Computed values

Q: What does B2GP-PLYP-D3(BJ)//ωB97X-D3(BJ) give for the gas-phase dissociative ionization e⁻ + RuH2(CO)3 → RuH2(CO)2 + CO⁺ + 2 e⁻ (remark: not checked against measurements)?
A: The thermochemical threshold energy at 0 K is 15.73 eV.

Task: estimate the B2GP-PLYP-D3(BJ)//ωB97X-D3(BJ) result for the gas-phase dissociative electron attachment e⁻ + Te(SiMe3)F → TeF⁻ + SiMe3 (remark: not checked against measurements).
Answer: thermochemical threshold energy at 0 K 0.77 eV

Q: What does PBE0-D3(BJ)//ωB97X-D3(BJ) give for the Hf⁺ + S + 2e⁻ channel of gas-phase HfS electron ionization (remark: not checked against measurements; includes a large, rough spin-orbit shift; an atom's spin-orbit lowering may be too small)?
A: The thermochemical threshold energy at 0 K is 12.51 eV.

Q: What does B2GP-PLYP-D3(BJ)//ωB97X-D3(BJ) give for the gas-phase electron–SiClI collision process yielding the SiCl⁺ fragment ion, a neutral I atom and 2 free electrons (remark: not checked against measurements)?
A: The thermochemical threshold energy at 0 K is 10.20 eV.

Q: What does B2GP-PLYP-D3(BJ)//ωB97X-D3(BJ) give for the gas-phase dissociative ionization e⁻ + Bi(OMe)2 → Bi(OMe) + OCH3⁺ (rearranged) + 2 e⁻ (remark: not checked against measurements)?
A: The thermochemical threshold energy at 0 K is 9.41 eV.

Q: What does ωB97M-V//ωB97X-D3(BJ) give for the Cl⁻ + PH⁺ ion-pair channel of gas-phase PHCl under electron impact (remark: not checked against measurements)?
A: The thermochemical threshold energy at 0 K is 9.79 eV.

Task: estimate the ωB97M-V//ωB97X-D3(BJ) result for the gas-phase dissociative ionization e⁻ + Ru(CO)4(NCMe) → Ru(CO)3(NCMe) + CO⁺ + 2 e⁻ (NCMe: acetonitrile) (remark: not checked against measurements).
Answer: thermochemical threshold energy at 0 K 15.31 eV

Task: estimate the B2GP-PLYP-D3(BJ)//ωB97X-D3(BJ) result for the gas-phase electron–GeBr2I2 collision process yielding the GeBrI2⁺ fragment ion, a neutral Br atom and 2 free electrons (remark: not checked against measurements).
Answer: thermochemical threshold energy at 0 K 10.65 eV

Q: What does ωB97M-V//ωB97X-D3(BJ) give for the gas-phase electron–TiCl2(NH2) collision process yielding the TiCl(NH2)⁺ fragment ion, a neutral Cl atom and 2 free electrons (remark: not checked against measurements)?
A: The thermochemical threshold energy at 0 K is 11.96 eV.

Task: estimate the B2GP-PLYP-D3(BJ)//ωB97X-D3(BJ) result for the gas-phase ion-pair formation e⁻ + BClBr2 → BBr2⁺ + Cl⁻ + e⁻ (remark: not checked against measurements).
Answer: thermochemical threshold energy at 0 K 8.52 eV

Q: What does CCSD(T)//ωB97X-D3(BJ) give for the H⁻ + As(OH)⁺ ion-pair channel of gas-phase AsH(OH) under electron impact (remark: not checked against measurements)?
A: The thermochemical threshold energy at 0 K is 10.49 eV.

Task: estimate the PBE0-D3(BJ)//ωB97X-D3(BJ) result for the gas-phase ion-pair formation e⁻ + POF → PO⁺ + F⁻ + e⁻ (remark: not checked against measurements).
Answer: thermochemical threshold energy at 0 K 10.87 eV

Q: What does B2GP-PLYP-D3(BJ)//ωB97X-D3(BJ) give for the loss of Br⁻ from BBr2(SH) on gas-phase electron attachment to leave neutral BBr(SH) (remark: not checked against measurements)?
A: The thermochemical threshold energy at 0 K is 0.95 eV.

Task: estimate the ωB97M-V//ωB97X-D3(BJ) result for the loss of Br⁻ from CClBr2I on gas-phase electron attachment to leave neutral CClBrI (remark: not checked against measurements).
Answer: thermochemical threshold energy at 0 K -1.04 eV

Task: estimate the PBE0-D3(BJ)//ωB97X-D3(BJ) result for the Pb⁻ + O channel of DEA to gaseous PbO (remark: not checked against measurements).
Answer: thermochemical threshold energy at 0 K 3.28 eV

Task: estimate the CCSD(T)//ωB97X-D3(BJ) result for the gas-phase reaction e + WOCl3 → WOCl2 + Cl⁺ + 2e (remark: not checked against measurements; some of this molecule's thresholds have a large triples correction; a ground state's spin is unsure).
Answer: thermochemical threshold energy at 0 K 16.62 eV

Q: What does r²SCAN-D4//ωB97X-D3(BJ) give for the gas-phase dissociative electron attachment e⁻ + ZrCpBr2 → ZrCpBr + Br⁻ (remark: not checked against measurements)?
A: The thermochemical threshold energy at 0 K is 1.14 eV.

Task: estimate the r²SCAN-D4//ωB97X-D3(BJ) result for the gas-phase dissociative ionization e⁻ + HfBr(NMe2) → Hf(NMe2)⁺ + Br + 2 e⁻ (remark: not checked against measurements; the spin-orbit correction may lower a closed shell slightly too much).
Answer: thermochemical threshold energy at 0 K 10.55 eV

Q: What does PBE0-D3(BJ)//ωB97X-D3(BJ) give for the gas-phase dissociative ionization e⁻ + MgCl(NHMe) → Mg(NHMe) + Cl⁺ + 2 e⁻ (remark: not checked against measurements)?
A: The thermochemical threshold energy at 0 K is 17.67 eV.

Q: What does CCSD(T)//ωB97X-D3(BJ) give for the gas-phase dissociative electron attachment e⁻ + HfBr(NMe2) → HfBr⁻ + NMe2 (remark: not checked against measurements; the spin-orbit correction may lower a closed shell slightly too much)?
A: The thermochemical threshold energy at 0 K is 3.63 eV.

Q: What does r²SCAN-D4//ωB97X-D3(BJ) give for the gas-phase dissociative ionization e⁻ + AlF3(OMe2) → AlF2(OMe2) + F⁺ + 2 e⁻ (remark: not checked against measurements)?
A: The thermochemical threshold energy at 0 K is 24.51 eV.

Q: What does PBE0-D3(BJ)//ωB97X-D3(BJ) give for the gas-phase dissociative ionization e⁻ + InCl2(NEt2) → InCl(NEt2)⁺ + Cl + 2 e⁻ (remark: not checked against measurements)?
A: The thermochemical threshold energy at 0 K is 10.51 eV.

Q: What does ωB97M-V//ωB97X-D3(BJ) give for the gas-phase dissociative electron attachment e⁻ + BH(NMe2)2 → B(NMe2)2⁻ + H (remark: not checked against measurements)?
A: The thermochemical threshold energy at 0 K is 4.58 eV.

Task: estimate the CCSD(T)//ωB97X-D3(BJ) result for the gas-phase reaction e + SiCl3 → SiCl2 + Cl⁺ + 2e (remark: not checked against measurements).
Answer: thermochemical threshold energy at 0 K 15.67 eV

Task: estimate the B2GP-PLYP-D3(BJ)//ωB97X-D3(BJ) result for the dissociative attachment process e + FeH(CO)3 → H + Fe(CO)3⁻ in the gas phase (remark: not checked against measurements; a ground state's spin is unsure; spin-contaminated).
Answer: thermochemical threshold energy at 0 K 1.27 eV

Q: What does r²SCAN-D4//ωB97X-D3(BJ) give for the gas-phase reaction e + IrO2H → IrO2 + H⁺ + 2e (remark: not checked against measurements)?
A: The thermochemical threshold energy at 0 K is 17.29 eV.

Q: What does PBE0-D3(BJ)//ωB97X-D3(BJ) give for the gas-phase reaction e + PCl4 → PCl3 + Cl⁺ + 2e (remark: not checked against measurements)?
A: The thermochemical threshold energy at 0 K is 14.10 eV.

Q: What does CCSD(T)//ωB97X-D3(BJ) give for the gas-phase dissociative ionization e⁻ + SiHMe2Cl → SiMe2Cl⁺ + H + 2 e⁻ (remark: not checked against measurements)?
A: The thermochemical threshold energy at 0 K is 10.72 eV.

Task: estimate the PBE0-D3(BJ)//ωB97X-D3(BJ) result for the gas-phase dissociative ionization e⁻ + Si(OH)(OMe)2 → Si(OMe)2⁺ + OH + 2 e⁻ (remark: not checked against measurements).
Answer: thermochemical threshold energy at 0 K 11.82 eV

Task: estimate the ωB97M-V//ωB97X-D3(BJ) result for the dissociative attachment process e + CuCl(NH2) → Cl + Cu(NH2)⁻ in the gas phase (remark: not checked against measurements; the double hybrid and the other functionals disagree).
Answer: thermochemical threshold energy at 0 K 2.87 eV

Task: estimate the ωB97M-V//ωB97X-D3(BJ) result for the gas-phase ion-pair formation e⁻ + C2H5 → CH3⁺ + CH2⁻ + e⁻ (parent molecule: ethyl radical) (remark: not checked against measurements).
Answer: thermochemical threshold energy at 0 K 13.36 eV

Task: estimate the CCSD(T)//ωB97X-D3(BJ) result for the gas-phase reaction e + PH(NH2) → P(NH2) + H⁺ + 2e (remark: not checked against measurements; a structure keeps a stray imaginary mode; a ground state's spin is unsure).
Answer: thermochemical threshold energy at 0 K 16.82 eV